| Compound | Space group | System | Theory | Remark | Result |
|---|---|---|---|---|---|
| monoclinic LaCN₂Br | P2₁/m, No. 11 | - | r2SCAN meta-GGA | - | enthalpy of formation -1.4 eV atom⁻¹ |
| tetragonal LaZnSi | I4₁md, No. 109 | - | DFT (PBEsol) | - | lowest zone-centre optic mode frequency (negative when imaginary) 98.50 1/cm; basal-plane resistivity due to electron-phonon scattering at 300 K 118.4 uOhm cm; 300 K lattice-scattering resistivity along c 111.5 uOhm cm; λ_ep 1.016; electronic mean free path ℓ at 300 K 1.992 nm |
| tetragonal HfZrTaCu | I4/mmm, No. 139 | - | DFT (PBEsol) | - | average volume per atom 18 Å^3/atom |
| trigonal Sn₂WMoTe₈ | P3m1, No. 156 | - | r2SCAN+SOC | - | DOS within ~0.4 eV of E_F 0.371 states/eV per atom |
| monoclinic ZrSnTaSe₄Te₂ | Cm, No. 8 | - | r2SCAN meta-GGA | doubtful: the cell and its end members may not have kept one structure | ΔH_mix relative to Sn₂TaSe₄Te₂ (C2/m) and Zr₂TaSe₄Te₂ (C2/m) -4.039 meV atom⁻¹ |
| cubic Ti₂MnRu | Fm3̄m, No. 225 | - | r2SCAN meta-GGA | doubtful | crystallographic density D_x 7.456 g/cc; mean nearest-neighbor separation 2.631 Å; cell parameter a 6.076 Å; mean bond length between the Ti site and its 8 nearest neighbours 2.631 Å |
| CuSeO3 | P-1 | at 4 GPa | CHGNet 0.3.0+D3(BJ) (machine-learned potential) | not the ground state; without LO-TO splitting | highest Γ-point phonon frequency 798 1/cm |
| orthorhombic Mg₂Ni₄AsP₃ | Amm2, No. 38 | +1.8% shear, axes [100] and [001] | MACE-MPA-0 (machine-learned potential) | - | lowest zone-centre optic mode frequency (negative when imaginary) 36.89 1/cm |
| rutile GeO2 | P42/mnm | +3.6% shear strain between [001] and [100] | MACE-MPA-0 (machine-learned potential) | - | strain energy 5.435 meV atom⁻¹; σ_shear 4.952 GPa |
| rhombohedral Sc₂SiGeSe₆ | R3, No. 146 | - | rVV10 | - | average volume per atom 25 Å^3/atom |
| orthorhombic In₅Sb₃S₃ | Pmm2, No. 25 | - | DFT (PBEsol) | - | Voigt–Reuss–Hill shear modulus 11.31 GPa; E_Hill 29.50 GPa; ν (Hill average) 0.304; polycrystalline longitudinal sound velocity 2.899 km s⁻¹; transverse acoustic velocity v_T in polycrystalline form 1.538 km s⁻¹; θ_D^el 160.0 K |
| tetragonal CuGa₃As₂Te₂ | P4̄m2, No. 115 | under biaxial strain of -0.5% in the (110) plane | DFT (PBEsol) | - | strain energy 0.313 meV atom⁻¹; avg. in-plane stress (+ = tension) -0.420 GPa |